First-principles data

cubic TaWCr₂ (110) surface (Fm3̄m), 6.4 Å slab; HSE06; electron work function 4.89 eV
MgPd5Zn2 (I4/mmm), (100) surface, 6.1 Å film; r2SCAN+D3(BJ)+SOC; electron work function 4.64 eV
1T-hafnium ditelluride, nanosheet, number of layers: 3; LDA (remark: doubtful); electron work function 5.03 eV
monoclinic PtPdTe₄ (110) surface (C2/m), 7.9 Å slab; r2SCAN+D3(BJ); electron work function 4.80 eV